{"compound": "K4SnO4 (potassium orthostannate)", "space_group": "P-1", "system": "temperature: 300", "method": "r2SCAN", "κL along c at 300 K (r2SCAN-BTE) [W/(m·K)]": 1.19}
{"compound": "YB2C4", "space_group": "Pm", "method": "r2SCAN", "density [g/cm3]": 3.70, "cohesive energy Ec [eV per atom]": 6.99, "density of states at the Fermi level [per eV per atom]": 0.124}
{"compound": "Li2SnO3", "space_group": "C2/m", "method": "r2SCAN+rVV10", "density [g/cm3]": 5.09, "decomposition energy (negative if stable) [meV per atom]": 5, "cohesive energy Ec [eV per atom]": 4.65, "expt.": "Li2SnO3 (β, C2/c): density 4.98 g/cm³ (single crystal, X-ray density, X-ray diffraction)"}
{"compound": "SnCs2Si3As6", "space_group": "C2/c", "system": "temperature: 300", "method": "r2SCAN", "LTC in the direction of easiest heat flow at 300 K from the phonon Boltzmann equation at the r2SCAN level [W/(m·K)]": 1.89, "direction-averaged phonon thermal conductivity of the isotopically pure crystal at 300 K from the Boltzmann transport equation with r2SCAN [W/(m·K)]": 1.39, "r2SCAN BTE 4ph share of heat-carrying phonon scattering at T = 300 K [%]": 15.4, "MFP below which phonons contribute 50% of κ_lat at 300 K (r²SCAN, BTE) [nm]": 13.0, "κph,a (300 K, r2SCAN BTE) [W/(m·K)]": 1.85, "lattice thermal cond. κ_latt ∥ b (T = 300 K, r2SCAN, Boltzmann eq.) [W/(m·K)]": 1.89}
{"compound": "Pb4Lu2O7", "space_group": "P-42m", "method": "HSE06", "calculated minimum direct band gap [eV]": 0.94, "calculated band-gap energy (incl. SOC) [eV]": 0.87}
{"compound": "ZrScSb2", "space_group": "P4/mmm", "system": "spin-orbit: if heavy", "method": "the Boltzmann equation for a metal (r2SCAN, scaled by Ziman's formula, with PBEsol's spin-orbit correction)", "phonon-limited resistivity at 77 K from the Ziman formula (r2SCAN, including any spin-orbit correction) [micro-ohm cm]": 6.06}
{"compound": "CaBiO3", "space_group": "R3", "method": "r2SCAN", "calculated bandgap energy [eV]": 1.18}
{"compound": "Ca3N", "space_group": "P-3m1", "method": "PBEsol", "net magnetization [Bohr magnetons per atom]": 0.00}